Task: estimate the HISS+SOC result for ScZr2N3 (space group P-3m1, trigonal).
Answer: cell volume per atom 11.6 Å^3/atom